Computed values

Task: estimate the DFT-r2SCAN result for N on O's site in amorphous InGaZnO4 of low density (5.53 g/cm³) (Fermi level at the conduction band minimum, against ½N2 and ½O2) (remark: a learned potential made the glass; not checked against measurements, and a related check on crystals missed).
Answer: standard deviation of the formation energy over sites, charge state +1 0.44 eV and standard deviation of the formation energy over sites, charge state -1 0.19 eV

Task: estimate the HISS result for a V_O+2H complex in a-InGaZnO (In:Ga:Zn = 4:1:1) (n-type limit (EF at the CBM), references ½O2 and ½H2) (remark: a learned potential made the glass; not checked against measurements).
Answer: standard deviation of the formation energy over sites, charge state +2 0.39 eV and standard deviation of the formation energy over sites, charge state 0 0.44 eV